## a-SiO2 (4.1 Si-CH3/nm²), surface O atom (bonded to 2 Si, and to Hf of the adsorbate; 1.5 Å below the adsorbate-free surface's top heavy atom; one of 2 alike) beside intact adsorbed HfI4, areal coverage of 0.69 per square nanometer
HSE06 ΔSCF on r²SCAN+rVV10 geometries results
remark: its lab check passed, but had no case like this; one small patch, and a learned potential made the glass; at best metastable, as a reacted form is lower
O 1s core-level binding energy (CLBE, from the surface's pre-adsorption vacuum level, aligned to one measured peak): 537.78 eV
binding energy offset of the oxygen 1s photoemission peak from the substrate's own peak: 0.50 eV